DFT results

With r2SCAN+D3(BJ)-ATM, we obtain for a (010) slab of Al2 Ga1 P1 Sb2 (Cm) (film 6.3 angstroms in thickness) a surface energy of 0.83 J/m².